Calculated properties

compound; symmetry; case; functional; remark; result
two-atom system of uncharged S and In in free space; -; lowest potential curve found, separated-atom asymptote set to zero; scalar-relativistic LDA; not checked against measurements; "interaction potential at an internuclear distance of 1.3 Å 30.56 eV; interaction potential at an internuclear distance of 1.4 Å 18.75 eV; interaction potential at an internuclear distance of 1.5 Å 10.63 eV; interaction potential at an internuclear distance of 1.6 Å 5.070 eV; interaction potential at an internuclear distance of 1.8 Å -1.087 eV; interaction potential at an internuclear distance of 2 Å -3.500 eV"
an O vacancy with added F near the interface of amorphous Al2O3 on amorphous InGaZn4O7; -; 0.7 Å into the amorphous Al2O3 from interface 1; HISS; "one site in one model; includes a wider rearrangement of the stack; not checked against measurements"; F binding energy at fixed charge state q = +1 (free-atom reference, positive = bound) 7.02 eV
alpha-aluminum oxide; -; pair made of a native oxygen interstitial and a hydrogen interstitial, charge -1, C1 symmetry, local vibrational mode: the 5th highest of 5; r2SCAN; may lie within the host's longitudinal optical band; squared amplitude of the normalized mass-weighted eigenvector on an Al atom close to the defect 0.03
polar orthorhombic (Pca21) Hf0.5Zr0.5O2 with Ge on 6.25% of the cation sites; -; stress-free, single Hf15Zr15Ge2O64 special quasirandom structure, collective polarization reversal through the nonpolar tetragonal intermediate; PBEsol; "the same calculation in r2SCAN+rVV10 missed its lab check; real films switch at far lower fields"; "intrinsic coercive field for forward switching, from the steepest slope of the energy path 8.5 MV/cm; backward intrinsic coercive field (maximum-slope estimate from the switching path) 8.9 MV/cm"
V_O defect in the vicinity of the interface between Al2O3 and the As-terminated (001) surface of In0.5Ga0.5As; -; 4.1 Å into the amorphous Al2O3 from interface 1, the upper As-terminated (001) face of In0.5Ga0.5As against Al2O3, at a site bonded to 3 Al; HSE06; one site in one model; "net spin moment of the cell at charge 0 0.00 μB; minimum Al–Al distance across the vacancy (q = 0) 2.61 Å"
cobalt disilicide (CoSi2); -; open step edge parallel to [11-2] between (111) terraces, fluorite phase, stoichiometric monolayer step from vicinal (153), unreconstructed 5.6 Å terraces topped by an intact Si-Co-Si triple layer, edge termination ranked second in stability by PBEsol at the middle of the chemical potential range, its most undercoordinated atom Si with 5 neighbors; RPBE on rescaled PBEsol geometries; such dipoles came out smaller than the few measured ones; step-induced dipole moment μ per edge repeat (μ > 0 lowers the work function) 0.227 D
Si4O5N2 with an amorphous structure; -; one He atom; r2SCAN+rVV10; "not checked against measurements; a learned potential made the glass"; "median Ea for permeation (highest transition state on the easiest route through the glass vs. the free gas, n = 5 cells) 0.37 eV; median ZPE-corrected permeation barrier over 5 cells, from the free gas to the highest point of the easiest path through the amorphous network 0.42 eV; migration barrier from the lowest-energy site to the highest saddle point on the most favorable path through the glass, median across 5 simulation cells 0.41 eV; ZPVE-corrected diffusion energy barrier (top of the easiest percolation path through the glass, lowest-energy site taken as zero, median over 5 cells) 0.45 eV"
molybdenite (molybdenum disulphide); P63/mmc, #194; substitutional rhenium impurity at the molybdenum site; r2SCAN+rVV10 with HSE06 band edges; -; highest thermodynamically stable charge state 1 e